DFT results

At the MS0 level, GeTeS4 [P2/m] shows a calculated bandgap of 0.18 eV.
At the r²SCAN level, HfScAs [P4/nmm] (lattice parameters set to ScHfSb values) shows a bulk modulus B0 of 57 GPa.
At the r²SCAN level, Cu2Ni3Sn2 [Cm] shows a cell volume per atom of 15.1 Å³/atom.
According to HSE, Al5Ni4Co [P3m1] (biaxially strained by -3.6% in the (0001) plane) has a net magnetization of 0.26 μB per atom.
At the r²SCAN level, Ca6CTeCl6 [P4/mmm] shows a cell volume per atom of 26.6 Å³/atom.
At the GGA-PBEsol level, dicobalt phosphide [I4/mmm] shows an arithmetic mean of the Voigt and Reuss shear moduli of 121.4 GPa, a polycrystalline Young's modulus (Hill) of 313.0 GPa, a highest phonon frequency at q = 0 for the cell used in the calculation of 445.8 cm^-1, a VRH Poisson's ratio of 0.289, a longitudinal acoustic velocity (polycrystalline average) of 7.403 km s⁻¹ and a transverse acoustic velocity vT in polycrystalline form of 4.030 km s⁻¹.
At the LAK level, Al3Ni2Mn [P4/mmm] shows a calculated bandgap of 0.00 eV.
At the r²SCAN level, strontium tungstate [P2/c] shows a calculated minimum direct energy gap of 3.807 eV.
At the GGA-PBEsol level, InPd2Sr [R-3m] shows a ΔEf of -0.61 eV/atom.
At the WC level, WMo3P6Sb2 [Cm] shows a near-Fermi-level density of states (DOS, window half-width ≈ 0.4 eV) of 0.224 states/eV per atom.
At the GGA-PBEsol level, ZnRu3Zr8 [P4/mmm] shows a calculated bandgap of 0.00 eV.
At the DFT-LDA level, Sb4Te2S [R-3m] shows a cell volume per atom of 28.9 Å³/atom.